CsRb2PaO4 (C2/m) by r2SCAN → K_0 36 GPa
NbV5(PO4)6 (P1) by r²SCAN+U → Nb 4d orbital occupancy per atom 2.5, occupied Nb 4d band center relative to the valence band maximum -7.11 eV, V 3d orbital occupancy per atom 3.2, occupied V 3d band center relative to the valence band maximum -2.02 eV, P 3p orbital occupancy per atom 1.0, occupied P 3p band center relative to the valence band maximum -7.44 eV
lanthanum iridium zinc antimonide (La2Ir3ZnSb4) (P-4m2) by r2SCAN → mean atomic volume 22.3 Å^3/atom
Sc4IrAl3 intermetallic (Pmmm) by r2SCAN → avg. Bader charge (Sc) 1.40 e, avg. Bader charge (Ir) -2.48 e, avg. Bader charge (Al) -1.04 e
bismuth scandium ruthenium oxide (BiSc2RuO8) (Cmmm) by r2SCAN → rigidity modulus 79.1 GPa, Young's modulus 207 GPa, Poisson's ratio ν 0.31, density 6.01 g/cc, bulk modulus (K) 175 GPa, universal anisotropy 2.0
MoNi4Pt3 intermetallic (Immm) by r2SCAN → Ni–Pt nearest-neighbor distance 2.54 Å, first-neighbor distance r(Ni–Ni) 2.56 Å, Mo–Pt nearest-neighbor distance 2.66 Å
Fe6GeSi (P4/mmm) by r2SCAN → principal EFG component V_zz at the Ge site 0.44 ×10²¹ V/m², EFG asymmetry parameter η at the Ge site 0.00, magnitude of the Ge quadrupole coupling constant 2.11 MHz, Ge NQR frequency ν_NQR (highest line) 0.351 MHz, principal EFG component V_zz at the Si site -0.17 ×10²¹ V/m², EFG asymmetry parameter η at the Si site 0.00
manganese cobalt tin carbide (Mn2Co4Sn2C) (I4/mmm), 119Sn Mössbauer spectrum by r2SCAN → Sn Mössbauer shift δ (w.r.t. CaSnO3 or SnO2) 1.37 mm/s, quadrupole splitting ΔE_Q of Sn -0.43 mm/s, principal EFG component V_zz at the Sn site 5.24 ×10²¹ V/m², EFG asymmetry parameter η at the Sn site 0.00
lanthanum platinum silicide (La2PtSi3) (Fmmm) by r2SCAN → Re ε_r at 633 nm wavelength 4.4, imaginary part of the dielectric function at 633 nm 20
Y3Rh2In3 (P-62m) by r2SCAN → unscreened plasma frequency 3.93 eV, rms Fermi velocity ⟨v_F²⟩^(1/2) 4.75 ×10⁵ m/s, electrical resistivity times electron MFP 16.8 ×10⁻¹⁶ Ω m², lowest Drude plasma frequency 3.30 eV, maximum Drude plasma frequency 4.95 eV, figure of merit ρλ along the optimal transport axis 12.0 ×10⁻¹⁶ Ω m²
hexahydroborite (Ca[B(OH)4]2·2H2O) by r²SCAN+rVV10 → E_f -1.61 eV atom⁻¹
AgAu2In2 intermetallic (P4/mbm) by r2SCAN → mean atomic volume 20.7 Å^3/atom
PTO (C2/m) by r²SCAN + spin-orbit coupling → VB spin splitting 0.00 meV, valence-band spin-splitting constant 0.00 eV Å, CB spin splitting 0.00 meV, k-linear conduction-band spin-splitting coefficient 0.00 eV Å
barium gold germanide (Ba2AuGe) (P2_1/m) by r2SCAN → DOS at the Fermi level 0.62 per eV per atom
NbRuGa intermetallic (P6_3/mmc) by r2SCAN → E_f -0.40 eV atom⁻¹
BaRhIn3Sn intermetallic (Pmma) by r2SCAN → principal EFG component V_zz at the Ba site -5.33 ×10²¹ V/m², EFG asymmetry parameter η at the Ba site 0.39, magnitude of the Ba quadrupole coupling constant 30.4 MHz, Ba NQR frequency ν_NQR (highest line) 15.6 MHz, principal EFG component V_zz at the Rh site -1.42 ×10²¹ V/m², EFG asymmetry parameter η at the Rh site 0.44
Sr2RhGa6 intermetallic (P-3m1) by r2SCAN → spectral width of the indefinite-permittivity range 0.00 eV, avg. Im ε_inter for λ from 800 to 2500 nm 54
C15H14FeO4 (Cc) by r²SCAN+rVV10 → effective hole mass along a direction 3° from the a axis 33 m_0
YPd14In intermetallic (P4/mmm) by r2SCAN → interband ε_2 at 0.5 eV 91, interband ε_2 at 0.75 eV 66, interband ε_2 at 1 eV 46, interband ε_2 at 1.25 eV 33, interband ε_2 at 1.5 eV 25, interband ε_2 at 2 eV 17
Ca5Pt (C2/m) by r2SCAN → density of states at the Fermi level with spin-orbit coupling 0.65 per eV per atom, cohesive energy including spin-orbit coupling 2.91 eV atom⁻¹
CoCuZnGa intermetallic (P4mm) by r2SCAN → magnetic moment 0.00 μB per atom
TiPd4Pt3 intermetallic (Immm) by r2SCAN → rigidity modulus 81.1 GPa, Young's modulus 216 GPa, Poisson's ratio ν 0.33, density 14.7 g/cc, bulk modulus (K) 215 GPa, universal anisotropy 0.56
titanium platinum aluminum antimonide (Ti2Pt2AlSb) (I-42d) by HSE06 → computed band gap 1.46 eV
PrPtSn intermetallic (Pnma) by r2SCAN → avg. Bader charge (Pr) 1.58 e, avg. Bader charge (Pt) -1.60 e, avg. Bader charge (Sn) 0.02 e
thallium strontium uranium selenide (Tl3Sr2USe6) (C2/m) by r²SCAN+rVV10 → CBM effective mass 6.50 m_0
Ni2CoAl (I4/mmm) by r2SCAN → magnetic moment 0.54 μB per atom
CuAgAu4 intermetallic (C2/m) by r2SCAN → C44 41.0 GPa, C55 23.9 GPa, C66 37.1 GPa, C15 6.8 GPa, C25 7.3 GPa, C35 -13.9 GPa
manganese tetraphosphide (C2/c) by r2SCAN → magnetic moment 0.20 μB per atom
Sr2Ca3Pt2 intermetallic (C2/m) by r2SCAN → Ca–Pt nearest-neighbor distance 2.96 Å, Sr–Pt nearest-neighbor distance 3.10 Å
CoNi2Rh9 intermetallic (P4/mmm) by r2SCAN → Co–Rh nearest-neighbor distance 2.64 Å, Ni–Rh nearest-neighbor distance 2.64 Å, first-neighbor distance r(Rh–Rh) 2.64 Å
MgZn5Ga8 intermetallic (I-4) by r2SCAN → unscreened plasma frequency 3.35 eV, rms Fermi velocity ⟨v_F²⟩^(1/2) 7.14 ×10⁵ m/s, electrical resistivity times electron MFP 33.6 ×10⁻¹⁶ Ω m², lowest Drude plasma frequency 3.29 eV, maximum Drude plasma frequency 3.46 eV, figure of merit ρλ along the optimal transport axis 31.6 ×10⁻¹⁶ Ω m²
TiPtCu2Zn intermetallic (P2_1/m) by r2SCAN → absorption cross section per unit volume of a small sphere in water from 400 to 700 nm 12 μm²/μm³, absorption cross section per unit volume of a small sphere in water from 700 to 1350 nm 4.0 μm²/μm³